Hf4ZnN2 (Cmcm) by r2SCAN+rVV10 → hyperbolic bandwidth 0.00 eV, metric chroma (C*) 2, lightness in CIE L*a*b* colour space 74, a* value 2, colour coordinate b* -1, minimum plasma frequency over polarization directions 2.87 eV
fcc Pt by PBEsol → net magnetization 0.00 μ_B/atom
C$_{2}$LaNaO$_{6}$ (Pmc2$_{1}$) by r2SCAN+rVV10 → theoretical density 3.97 g/cm³, E$_{hull}$ (compound itself excluded from the hull) -51 meV/atom, cohesive energy (E$_{coh}$) 6.14 eV/atom
Cu7V6O19 (P-1) by Boltzmann equation in r2SCAN+U (remark: without scattering by spins) → κ$_{L}$,max/κ$_{L}$,min at room temperature from the r²SCAN+U phonon BTE 1.42, lattice thermal conductivity along the least conductive direction at room temperature (BTE, r2SCAN+U) 1.78 W/(m K), mean phonon thermal conductivity κ$_{ph}$ at room temperature calculated using r2SCAN with a Hubbard U correction 2.08 W/(m K)